When an O atom (bonded to 3 In and 1 Zn; 2.88 Å from the defect) at an O vacancy holding one H (charge -1; as H on metal; the missing O was bonded to 3 In and 1 Ga; nearest metals Ga at 2.0 Å, In at 2.2 Å, In at 2.3 Å, In at 2.7 Å and In at 3.0 Å) in low-density a-InGaZnO₄ (ρ = 5.53 g/cm³) is calculated with HSE06 on r²SCAN geometries (remark: such values missed their lab check; a learned potential made the glass; metals trap two of the electrons, and in HSE06 such forms are almost never as stable as charge +1), the quadrupole coupling C_Q of ¹⁷O is 1.58 MHz.